We ran PET-OMat-S (machine-learned potential) on LaGaSiN (P4/nmm) and found that its lowest optical phonon at the zone centre (negative if imaginary) is 51.01 cm⁻¹. When Nb₂PdSe₆ (C2/m) (in the PdNb₂S₆ lattice) is calculated with r²SCAN+rVV10, the lowest optical phonon at the zone centre (negative if imaginary) is 73.78 cm⁻¹. We ran r²SCAN on ordered Sc₀.₇₅Ga₀.₂₅N (Cmmm) (biaxially strained by -0.5% in the (010) plane) and found that its lowest optical phonon at the zone centre (negative if imaginary) is 90.99 cm⁻¹. When Pb₂Se₃Sr (P-3m1) is calculated with PET-MAD-S 1.6 (machine-learned potential), the lowest optical phonon at the zone centre (negative if imaginary) is 40.51 cm⁻¹, the mean lattice thermal conductivity at 300 K is 1.069 W/(m K), the lattice thermal conductivity across the c axis at 300 K is 1.101 W/(m K), the lattice thermal conductivity along the c axis at 300 K is 1.006 W/(m K) and the mean lattice thermal conductivity at 300 K with a single isotope of each element is 1.071 W/(m K). We ran HSE on CsScS2 (P63/mmc) and found that its lowest optical phonon at the zone centre (negative if imaginary) is 47.78 cm⁻¹. When Br₂CaClSbSr₂ (P4/mmm) is calculated with HSE, the lowest optical phonon at the zone centre (negative if imaginary) is 34.82 cm⁻¹. When CdO (R3m) (+1% uniaxial strain along [0001]) is calculated with GGA-PBEsol, the lowest optical phonon at the zone centre (negative if imaginary) is 43.40 cm⁻¹. We ran HSE on ordered In₀.₂₅Ga₀.₅Al₀.₂₅Sb (P-42m) (biaxially strained by -1% in the (001) plane) and found that its lowest optical phonon at the zone centre (negative if imaginary) is 49.30 cm⁻¹.